Simulation summary

rev-vdW-DF2 predicts that CH2C(C)C(C)CH(a) → CH2CC(a) + CHCC(a) on the ruthenium (10-11) surface has a C-C distance in the transition state (breaking bond) of 2.05 Å, a magnitude of the transition state's imaginary frequency (rigid slab) of 520 cm-1, a net Bader charge on the adsorbate in the transition state of -1.55 e and a zero-point correction to the forward barrier of -0.09 eV.
rev-vdW-DF2 gives CCHCCHC(a) → CCHC(a) + CHC(a) on the cobalt (0001) surface (remark: the barrier may be too low, as DFT didn't follow the whole path) a C-C distance in the transition state (breaking bond) of 2.08 Å, a magnitude of the transition state's imaginary frequency (rigid slab) of 70 cm-1, a net Bader charge on the adsorbate in the transition state of -1.54 e and a zero-point correction to the forward barrier of -0.08 eV.
rev-vdW-DF2 gives *CCHCHCHC → *CHCHC + *CHC on the Si-terminated (110) facet of Mo3Si a C-C distance in the transition state (breaking bond) of 2.14 Å, a magnitude of the transition state's imaginary frequency (rigid slab) of 322 cm-1, a net Bader charge on the adsorbate in the transition state of -3.22 e and a zero-point correction to the forward barrier of -0.09 eV.
rev-vdW-DF2 predicts that CHCO(a) → CH(a) + CO(a) on the molybdenum (110) surface has a C-C distance in the transition state (breaking bond) of 1.89 Å, a magnitude of the transition state's imaginary frequency (rigid slab) of 401 cm-1, a net Bader charge on the adsorbate in the transition state of -1.55 e and a zero-point correction to the forward barrier of -0.07 eV.
rev-vdW-DF2 gives chain-C6(ad) → 2 CCC(ad) on the Si termination of CoSi2(111) (chain-C6: a chain of bare carbon atoms) (remark: the surface itself rearranges; a much lower path may exist) a C-C distance in the transition state (breaking bond) of 2.08 Å, a magnitude of the transition state's imaginary frequency (rigid slab) of 458 cm-1, a net Bader charge on the adsorbate in the transition state of -4.48 e and a zero-point correction to the forward barrier of -0.10 eV.